First-principles data

At the B3LYP-D4/C-PCM level, TS2 (Al–P hydrolysis by H2O, AlP model cluster AlCl₂(H₂O)-PH₂, aqueous phase) (3 further explicit waters, in pure water, hydrolysis; at this point: Al-P breaks) shows an aluminum–phosphorus separation along the bond to the leaving group of 3.053 Å and a magnitude of the imaginary frequency ν‡ of 83 cm-1.